Simulation summary

zincblende carborundum, Si-site In (In_Si), defect charge -1, carrier-phonon scattering not included
functional: PBEsol (partly with r²SCAN force constants) + T-matrix and Boltzmann transport
remark: the same calculation in r2SCAN missed its lab check on dopants that give free carriers; the defect's scattering is probably a little low; may not be converged in the phonon mesh; from a small supercell, whose images affect the defect strongly
lattice heat conductivity for 1 × 10¹⁷ defects per cubic centimetre at 300 K: 477 W/(m K)
lattice component of the thermal conductivity at 300 K with 1 × 10¹⁸ defects per cm³: 447 W/(m K)
lattice heat conductivity for 1 × 10¹⁹ defects per cubic centimeter at 300 K: 355 W/(m K)
lattice thermal conductivity κL (300 K, 1e20 defects/cm³): 193 W/(m K)

β-gallia, Ga-site Nb (Nb_Ga), direction-averaged, octahedral Ga position, defect charge +2, N_defect = 1 x 10^20 cm^-3, carrier scattering of phonons omitted
functional: HSE06 (partly with r²SCAN force constants) + T-matrix and Boltzmann transport
remark: the same calculation in r2SCAN missed its lab check on dopants that give free carriers
κ_lat at 300 K with the defects modeled as pure mass disorder: 16.1 W/(m K)

wurtzite AlN in P63mc, interstitial W, neutral, 1e20 defects/cm³, averaged over directions
functional: PBEsol (partly with r²SCAN force constants) + T-matrix and Boltzmann transport
remark: the same calculation in r2SCAN missed its lab check; from a small supercell, whose images affect the defect strongly
LTC at 300 K with the defect modelled as massless and altering only the interatomic force constants: 164 W/(m K)

ZnInGaO4 in R3m, Ge on Ga's site, ordered model, charge +1, no free-carrier scattering, averaged over directions
functional: PBEsol (partly with r²SCAN force constants) + T-matrix and Boltzmann transport
remark: the same calculation in r2SCAN missed its lab check on dopants that give free carriers; the defect's scattering is probably a little low; the real, disordered material conducts heat much less well
lattice heat conductivity for 1 × 10¹⁷ defects per cubic centimetre at 300 K: 23.2 W/(m K)
lattice component of the thermal conductivity at 300 K with 1 × 10¹⁸ defects per cm³: 23.2 W/(m K)
lattice heat conductivity for 1 × 10¹⁹ defects per cubic centimeter at 300 K: 23.2 W/(m K)
lattice thermal conductivity κL (300 K, 1e20 defects/cm³): 22.8 W/(m K)
phonon heat conductivity for 1 × 10²¹ defects per cubic centimeter at 300 K: 20.1 W/(m K)

alpha-aluminium oxide in R-3c, Al-site Sn (Sn_Al), 1E20 defects/cc, defect charge -1, free-carrier scattering off
functional: r²SCAN + T-matrix and Boltzmann transport
remark: this method missed its lab check on dopants that give free carriers; the defect's scattering is probably a little low; may not be converged in the phonon mesh
phonon thermal conductivity normal to the c-axis at 300 K: 26.2 W/(m K)
κph(300 K) along c: 27.0 W/(m K)